Within r2SCAN+rVV10, the reaction N-H* + HfCp(OMe)3 → N-Hf(C5H5)(OMe)2* + MeOH (HfCp(OMe)3 = (cyclopentadienyl)trimethoxohafnium) at a full inhibitor layer of acetic acid (bound by AcOH + NH2* → C2H3O2* + NH3; 4.3 per nm²), less one molecule per cell, on amorphous Si3N4 with 4.3 NH2 and 4.3 NH per nm² (1.16 nm² cell) (remark: one patch of a glass that a learned potential made; the slab has a lower form) is found to have a transition-state Bader charge of the reacting N atom of -2.16 e, a transition-state Bader charge of the reacting H atom of 0.56 e, a transition-state Bader charge of the reacting Hf atom of 2.59 e and a transition-state Bader charge of the reacting O atom of -1.21 e.